DFT (PBEsol) predicts that NiAl3 (Pnma) (cementite-type structure, axes c < a < b, in shear on (010) along [001], other stresses relaxed) has a shear stress based on instantaneous area at a shear strain γ of 1.4% of 1.23 GPa, a shear stress based on instantaneous area at a shear strain γ of 3.5% of 3.04 GPa, a shear stress based on instantaneous area at a shear strain γ of 7% of 5.66 GPa, a shear stress based on instantaneous area at a shear strain γ of 10.5% of 7.41 GPa, a shear stress based on instantaneous area at a shear strain γ of 14% of 8.75 GPa and a shear stress based on instantaneous area at a shear strain γ of 15.8% of 9.12 GPa.

r2SCAN meta-GGA gives dimolybdenum carbide (Pbcn) (ζ-Fe2N-type (a < c < b), shear on the (100) plane in the [001] direction, all other stress components relaxed) a shear stress based on instantaneous area at a shear strain γ of 1.4% of 2.48 GPa, a shear stress based on instantaneous area at a shear strain γ of 3.5% of 6.14 GPa, a shear stress based on instantaneous area at a shear strain γ of 7% of 11.8 GPa, a shear stress based on instantaneous area at a shear strain γ of 10.5% of 16.6 GPa, a shear stress based on instantaneous area at a shear strain γ of 14% of 20.0 GPa and a shear stress based on instantaneous area at a shear strain γ of 15.8% of 20.8 GPa.

r2SCAN meta-GGA predicts that an ordered alloy with P on 1 of 16 Ge sites in germanium (Fd-3m) (charge-neutral Ge15P cell with F-43m symmetry, sheared on the (111) plane in the [11-2] direction, remaining stresses relaxed to zero) has a shear stress based on instantaneous area at a shear strain γ of 42% of 5.53 GPa and a shear stress based on instantaneous area at a shear strain γ of 45.5% of 5.20 GPa.

DFT (PBEsol) gives scandium trialuminide (Pm-3m) (L1_2, 4 GPa constant pressure, shear in the [11-2] direction on the (111) plane, other stress components relaxed, stress and strain referenced to the state under pressure) a shear stress based on instantaneous area at a shear strain γ of 17.5% of 7.56 GPa, a shear stress based on instantaneous area at a shear strain γ of 19.6% of 7.68 GPa, a shear stress based on instantaneous area at a shear strain γ of 21% of 7.64 GPa, a shear stress based on instantaneous area at a shear strain γ of 21.9% of 7.51 GPa, a shear stress based on instantaneous area at a shear strain γ of 22.8% of 7.28 GPa and a shear stress based on instantaneous area at a shear strain γ of 24.5% of 6.56 GPa.

DFT (PBEsol) gives diplatinum silicide (I4/mmm) (fully relaxed (011)[100] shear deformation) a shear stress based on instantaneous area at a shear strain γ of 1.4% of 1.56 GPa, a shear stress based on instantaneous area at a shear strain γ of 3.5% of 3.87 GPa, a shear stress based on instantaneous area at a shear strain γ of 5.2% of 5.81 GPa, a shear stress based on instantaneous area at a shear strain γ of 6.1% of 6.76 GPa, a shear stress based on instantaneous area at a shear strain γ of 7% of 7.71 GPa and a shear stress based on instantaneous area at a shear strain γ of 7.9% of 8.53 GPa.

RPBE gives an ordered alloy with N on 1 of 16 Si sites in Si (Fd-3m) (neutral Si15N cell of symmetry R3m, in shear on (111) along [11-2], other stresses relaxed) (remark: the cell distorts with no load, and only one orientation of that was followed) a shear stress based on instantaneous area at a shear strain γ of 1.4% of 0.60 GPa, a shear stress based on instantaneous area at a shear strain γ of 3.5% of 1.42 GPa, a shear stress based on instantaneous area at a shear strain γ of 7% of 2.65 GPa, a shear stress based on instantaneous area at a shear strain γ of 8.8% of 3.17 GPa, a shear stress based on instantaneous area at a shear strain γ of 10.5% of 3.63 GPa and a shear stress based on instantaneous area at a shear strain γ of 12.2% of 3.96 GPa.

DFT (PBEsol) predicts that titanium diboride (P6/mmm) (AlB2 prototype, fully relaxed shear in the (0001)[1-100] slip system) has a shear stress based on instantaneous area at a shear strain γ of 21% of 44.2 GPa, a shear stress based on instantaneous area at a shear strain γ of 24.5% of 46.9 GPa, a shear stress based on instantaneous area at a shear strain γ of 28% of 48.4 GPa, a shear stress based on instantaneous area at a shear strain γ of 31.5% of 48.2 GPa and a shear stress based on instantaneous area at a shear strain γ of 35% of 47.0 GPa.

DFT (PBEsol) predicts that vanadium nitride (Fm-3m) (fully relaxed (111)[11-2] shear deformation) (remark: in r2SCAN the structure is unstable, or nearly so, even before it's strained) has a shear stress based on instantaneous area at a shear strain γ of 1.4% of 2.81 GPa, a shear stress based on instantaneous area at a shear strain γ of 3.5% of 6.90 GPa, a shear stress based on instantaneous area at a shear strain γ of 7% of 13.1 GPa, a shear stress based on instantaneous area at a shear strain γ of 10.5% of 17.2 GPa, a shear stress based on instantaneous area at a shear strain γ of 14% of 20.5 GPa and a shear stress based on instantaneous area at a shear strain γ of 17.5% of 24.9 GPa.

r2SCAN meta-GGA predicts that cadmium sulfide (P6_3mc) (wurtzite, (0001)[2-1-10] shear, all other stress components relaxed) has a shear stress based on instantaneous area at a shear strain γ of 1.4% of 0.21 GPa, a shear stress based on instantaneous area at a shear strain γ of 3.5% of 0.52 GPa, a shear stress based on instantaneous area at a shear strain γ of 7% of 1.02 GPa, a shear stress based on instantaneous area at a shear strain γ of 10.5% of 1.48 GPa, a shear stress based on instantaneous area at a shear strain γ of 14% of 1.89 GPa and a shear stress based on instantaneous area at a shear strain γ of 17.5% of 2.24 GPa.

r2SCAN meta-GGA predicts that niobium phosphide (I4_1md) (NbAs prototype, fully relaxed shear in the (001)[110] slip system) has a shear stress based on instantaneous area at a shear strain γ of 21% of 17.3 GPa, a shear stress based on instantaneous area at a shear strain γ of 24.5% of 17.1 GPa and a shear stress based on instantaneous area at a shear strain γ of 28% of 15.3 GPa.

DFT (PBEsol) gives zirconium carbide (Fm-3m) (fully relaxed (111)[11-2] shear deformation) (remark: past the first instability in r2SCAN) a shear stress based on instantaneous area at a shear strain γ of 38.5% of 50.2 GPa, a shear stress based on instantaneous area at a shear strain γ of 42% of 50.9 GPa, a shear stress based on instantaneous area at a shear strain γ of 45.5% of 50.8 GPa and a shear stress based on instantaneous area at a shear strain γ of 49% of 49.4 GPa.

r2SCAN meta-GGA gives vanadium aluminum carbide (P6_3/mmc) (MAX phase, shear on the (0001) plane in the [1-100] direction, all other stress components relaxed) a shear stress based on instantaneous area at a shear strain γ of 1.4% of 2.24 GPa, a shear stress based on instantaneous area at a shear strain γ of 3.5% of 5.50 GPa, a shear stress based on instantaneous area at a shear strain γ of 7% of 10.4 GPa, a shear stress based on instantaneous area at a shear strain γ of 8.8% of 12.3 GPa, a shear stress based on instantaneous area at a shear strain γ of 10.5% of 13.8 GPa and a shear stress based on instantaneous area at a shear strain γ of 12.2% of 14.5 GPa.

RPBE gives GaSb (F-43m) (in shear on (110) along [1-10], other stresses relaxed) a shear stress based on instantaneous area at a shear strain γ of 1.4% of 0.28 GPa, a shear stress based on instantaneous area at a shear strain γ of 3.5% of 0.71 GPa, a shear stress based on instantaneous area at a shear strain γ of 7% of 1.40 GPa, a shear stress based on instantaneous area at a shear strain γ of 10.5% of 2.03 GPa, a shear stress based on instantaneous area at a shear strain γ of 14% of 2.61 GPa and a shear stress based on instantaneous area at a shear strain γ of 17.5% of 3.09 GPa.

RPBE gives cobalt disilicide (Fm-3m) (C1 fluorite lattice, fully relaxed shear along [11-2] on the (111) plane) a shear stress based on instantaneous area at a shear strain γ of 1.4% of 0.73 GPa, a shear stress based on instantaneous area at a shear strain γ of 3.5% of 1.92 GPa, a shear stress based on instantaneous area at a shear strain γ of 7% of 4.14 GPa, a shear stress based on instantaneous area at a shear strain γ of 10.5% of 6.66 GPa, a shear stress based on instantaneous area at a shear strain γ of 14% of 9.30 GPa and a shear stress based on instantaneous area at a shear strain γ of 17.5% of 12.1 GPa.

DFT (PBEsol) gives CuZn (Pm-3m) (fully relaxed (110)[1-11] shear deformation) (remark: so low a stress is rough, and there may be a later peak) a shear stress based on instantaneous area at a shear strain γ of 1.4% of 0.11 GPa, a shear stress based on instantaneous area at a shear strain γ of 2.4% of 0.26 GPa, a shear stress based on instantaneous area at a shear strain γ of 3% of 0.34 GPa, a shear stress based on instantaneous area at a shear strain γ of 3.5% of 0.41 GPa, a shear stress based on instantaneous area at a shear strain γ of 4.4% of 0.47 GPa and a shear stress based on instantaneous area at a shear strain γ of 4.9% of 0.48 GPa.

r2SCAN meta-GGA predicts that tungsten carbide (P-6m2) (WC prototype, fully relaxed shear in the (11-20)[0001] slip system) has a shear stress based on instantaneous area at a shear strain γ of 21% of 42.4 GPa, a shear stress based on instantaneous area at a shear strain γ of 24.5% of 41.6 GPa and a shear stress based on instantaneous area at a shear strain γ of 28% of 38.9 GPa.